First-principles data

DFT-PBEsol run on Hf-doped layered hexagonal Al0.75Sc0.25N with charge-compensating cation vacancies (Hf on 6.25%, vacancies on 2.08% of cation sites), layers held flat, clamped to the wurtzite phase's (0001) plane at -3% biaxial strain, one quasi-random Al32Sc12Hf3N48 cell (remark: not checked against measurements) finished: total energy relative to the wurtzite-structure film = 342.1 meV per formula unit
DFT (LDA) run on AlN with dual cation substitution by Ca (16.7%) and Zr (16.7%) in the layered-hexagonal (h-BN-type) phase, layers held planar, clamped to the wurtzite phase's (0001) plane at +2% biaxial strain, one quasi-random Al32Ca8Zr8N48 cell (remark: not checked against measurements) finished: total energy relative to the wurtzite-structure film = 153.5 meV per formula unit
DFT-r2SCAN run on calcium-doped ZnO, hexagonal BN-like polymorph with planarity enforced, 8.33% cation-site doping, clamped to the wurtzite phase's (0001) plane at +3% biaxial strain, one quasi-random Zn44Ca4O48 cell (remark: not checked against measurements) finished: total energy relative to the wurtzite-structure film = 98.0 meV per formula unit
DFT-r2SCAN run on Si-doped layered hexagonal Al0.75Sc0.25N with charge-compensating cation vacancies (Si on 6.25%, vacancies on 2.08% of cation sites), layers held flat, clamped to the wurtzite phase's (0001) plane at -3% biaxial strain, one quasi-random Al32Sc12Si3N48 cell (remark: not checked against measurements) finished: total energy relative to the wurtzite-structure film = 496.6 meV per formula unit
r²SCAN+rVV10 run on layered hexagonal (held flat) AlN with Mg on 16.7% of the cation sites and Si on 16.7% of the cation sites, clamped to the wurtzite phase's (0001) plane at +1% biaxial strain, one quasi-random Al32Mg8Si8N48 cell (remark: not checked against measurements) finished: total energy relative to the wurtzite-structure film = 364.9 meV per formula unit
DFT-PBEsol run on indium-doped GaN, hexagonal BN-like polymorph with planarity enforced, 16.7% cation-site doping, clamped to the wurtzite phase's (0001) plane at -3% biaxial strain, one quasi-random Ga40In8N48 cell (remark: not checked against measurements) finished: total energy relative to the wurtzite-structure film = 625.7 meV per formula unit
DFT-r2SCAN run on AlN with dual cation substitution by Mg (8.33%) and Zr (8.33%) in the layered-hexagonal (h-BN-type) phase, layers held planar, clamped to the wurtzite phase's (0001) plane at +2% biaxial strain, one quasi-random Al40Mg4Zr4N48 cell (remark: not checked against measurements) finished: total energy relative to the wurtzite-structure film = 201.2 meV per formula unit
DFT (LDA) run on AlN with dual cation substitution by Ca (8.33%) and Hf (8.33%) in the layered-hexagonal (h-BN-type) phase, layers held planar, clamped to the wurtzite phase's (0001) plane at +3% biaxial strain, one quasi-random Al40Ca4Hf4N48 cell (remark: not checked against measurements) finished: total energy relative to the wurtzite-structure film = 139.6 meV per formula unit
DFT-r2SCAN run on AlN with dual cation substitution by Zn (16.7%) and Hf (16.7%) in the layered-hexagonal (h-BN-type) phase, layers held planar, clamped to the wurtzite phase's (0001) plane at 0% biaxial strain, one quasi-random Al32Zn8Hf8N48 cell (remark: not checked against measurements) finished: total energy relative to the wurtzite-structure film = 321.7 meV per formula unit
DFT-PBEsol run on GaN with dual cation substitution by Zn (8.33%) and Ti (8.33%) in the layered-hexagonal (h-BN-type) phase, layers held planar, clamped to the wurtzite phase's (0001) plane at -2% biaxial strain, one quasi-random Ga40Zn4Ti4N48 cell (remark: not checked against measurements) finished: total energy relative to the wurtzite-structure film = 547.8 meV per formula unit
DFT-PBEsol run on AlN with dual cation substitution by Zn (8.33%) and Ti (8.33%) in the layered-hexagonal (h-BN-type) phase, layers held planar, clamped to the wurtzite phase's (0001) plane at -1% biaxial strain, one quasi-random Al40Zn4Ti4N48 cell (remark: not checked against measurements) finished: total energy relative to the wurtzite-structure film = 391.2 meV per formula unit
DFT (LDA) run on Zr-doped layered hexagonal Al0.75Sc0.25N with charge-compensating cation vacancies (Zr on 6.25%, vacancies on 2.08% of cation sites), layers held flat, clamped to the wurtzite phase's (0001) plane at +2% biaxial strain, one quasi-random Al32Sc12Zr3N48 cell (remark: not checked against measurements) finished: total energy relative to the wurtzite-structure film = 62.1 meV per formula unit
DFT-r2SCAN run on GaN with dual cation substitution by Ca (8.33%) and Hf (8.33%) in the layered-hexagonal (h-BN-type) phase, layers held planar, clamped to the wurtzite phase's (0001) plane at 0% biaxial strain, one quasi-random Ga40Ca4Hf4N48 cell (remark: not checked against measurements) finished: total energy relative to the wurtzite-structure film = 437.2 meV per formula unit
HSE06 on r²SCAN+rVV10 geometries run on layered hexagonal (held flat) AlN with Mg on 16.7% of the cation sites and Ti on 16.7% of the cation sites, clamped to the wurtzite phase's (0001) plane at -3% biaxial strain, one quasi-random Al32Mg8Ti8N48 cell (remark: not checked against measurements) finished: total energy relative to the wurtzite-structure film = 494.7 meV per formula unit
DFT (LDA) run on layered hexagonal (held flat) GaN with Ca on 16.7% of the cation sites and Ti on 16.7% of the cation sites, clamped to the wurtzite phase's (0001) plane at +2% biaxial strain, one quasi-random Ga32Ca8Ti8N48 cell (remark: not checked against measurements) finished: total energy relative to the wurtzite-structure film = 265.0 meV per formula unit
DFT-r2SCAN run on layered hexagonal (held flat) AlN with Zn on 16.7% of the cation sites and Zr on 16.7% of the cation sites, clamped to the wurtzite phase's (0001) plane at +3% biaxial strain, one quasi-random Al32Zn8Zr8N48 cell (remark: not checked against measurements) finished: total energy relative to the wurtzite-structure film = 157.8 meV per formula unit
DFT-r2SCAN run on layered hexagonal (held flat) AlN with Si on 6.25% of the cation sites and compensating vacancies on 2.08% of the cation sites, clamped to the wurtzite phase's (0001) plane at +3% biaxial strain, one quasi-random Al44Si3N48 cell (remark: not checked against measurements) finished: total energy relative to the wurtzite-structure film = 215.2 meV per formula unit
DFT-r2SCAN run on AlN with dual cation substitution by Ca (16.7%) and Ti (16.7%) in the layered-hexagonal (h-BN-type) phase, layers held planar, clamped to the wurtzite phase's (0001) plane at -1% biaxial strain, one quasi-random Al32Ca8Ti8N48 cell (remark: not checked against measurements) finished: total energy relative to the wurtzite-structure film = 412.0 meV per formula unit